Calculated properties

SevenNet-0 (machine-learned potential) run on Al2InNAs2 in #8 (remark: doubtful: it relaxed to a cell whose proportions differ from the given one's by over 8%) finished: E_form = -0.38 eV per atom
HISS run on Sr2GeO4 in Fddd finished: calculated minimum direct band gap = 6.255 eV